{"formula": "MoFe2B4 (001)", "sg": "Immm, No. 71", "case": "12.5 Å film", "xc": "GGA-PBEsol", "D(E) averaged from about 0.2 eV below to about 0.2 eV above EF [states/eV per atom]": 0.505, "spin polarization near EF [%]": -46.86, "maximum local spin moment [μB]": 1.627}
{"formula": "Ru", "case": "(001) film, about 10 Å thick", "xc": "LDA", "D(E) averaged from about 0.2 eV below to about 0.2 eV above EF [states/eV per atom]": 1.540}
{"formula": "iron dichloride (FeCl2)", "sg": "P42/mnm, No. 136", "case": "(100) facet, 5.9 Å film", "xc": "LDA", "remark": "not the ground state", "D(E) averaged from about 0.2 eV below to about 0.2 eV above EF [states/eV per atom]": 1.232, "spin polarization near EF [%]": -100, "maximum local spin moment [μB]": 3.514}
{"formula": "hcp elemental lead (0001)", "sg": "P63/mmc, No. 194", "case": "14.6 Å film", "xc": "LDA", "D(E) averaged from about 0.2 eV below to about 0.2 eV above EF [states/eV per atom]": 0.632}
{"formula": "hcp palladium (10-10)", "sg": "P63/mmc, No. 194", "case": "14.1 Å film", "xc": "PW91", "D(E) averaged from about 0.2 eV below to about 0.2 eV above EF [states/eV per atom]": 2.063}
{"formula": "TiTa2W3 (100)", "sg": "P2/m, No. 10", "case": "8.4 Å film", "xc": "r²SCAN", "D(E) averaged from about 0.2 eV below to about 0.2 eV above EF [states/eV per atom]": 1.087}
{"formula": "Mn3Sn", "sg": "P63/mmc, No. 194", "xc": "GGA-PBEsol", "remark": "doubtful", "D(E) averaged from about 0.2 eV below to about 0.2 eV above EF [states/eV per atom]": 0.975, "spin polarization near EF [%]": 17.75}
{"formula": "NbAlMo (11-20)", "sg": "P3m1, No. 156", "case": "4.5 Å film", "xc": "GGA-PBEsol", "D(E) averaged from about 0.2 eV below to about 0.2 eV above EF [states/eV per atom]": 1.097}
{"formula": "TaV (100)", "sg": "Cmmm, No. 65", "case": "6.4 Å film", "xc": "GGA-PBE", "D(E) averaged from about 0.2 eV below to about 0.2 eV above EF [states/eV per atom]": 1.597}
{"formula": "argentic fluoride (AgF2)", "sg": "P21/c, No. 14", "case": "isolated sheet, 2 layers", "xc": "LDA", "D(E) averaged from about 0.2 eV below to about 0.2 eV above EF [states/eV per atom]": 0.633}
{"formula": "Ti9Se2 (010)", "sg": "Pbam, No. 55", "case": "23.0 Å film", "xc": "LDA", "D(E) averaged from about 0.2 eV below to about 0.2 eV above EF [states/eV per atom]": 1.225}
{"formula": "Co3Pd (100)", "sg": "Imm2, No. 44", "case": "6.4 Å film", "xc": "GGA-PBEsol", "D(E) averaged from about 0.2 eV below to about 0.2 eV above EF [states/eV per atom]": 1.256, "spin polarization near EF [%]": -74.44, "maximum local spin moment [μB]": 2.017}
{"formula": "TiSi", "case": "(100) film, about 7 Å thick, with Hf for the outermost Ti", "xc": "optB86b-vdW", "D(E) averaged from about 0.2 eV below to about 0.2 eV above EF [states/eV per atom]": 0.502}
{"formula": "ordered Ta0.25Nb0.75C (11-20)", "sg": "R-3m, No. 166", "case": "7.9 Å film", "xc": "vdW-DF-cx", "D(E) averaged from about 0.2 eV below to about 0.2 eV above EF [states/eV per atom]": 0.519}
{"formula": "InGaAsSb", "sg": "P3m1, No. 156", "xc": "LDA", "D(E) averaged from about 0.2 eV below to about 0.2 eV above EF [states/eV per atom]": 0.121}
{"formula": "TiCuAl2 (100)", "sg": "Pmn21, No. 31", "case": "4.1 Å film", "xc": "GGA-PBEsol", "D(E) averaged from about 0.2 eV below to about 0.2 eV above EF [states/eV per atom]": 0.885}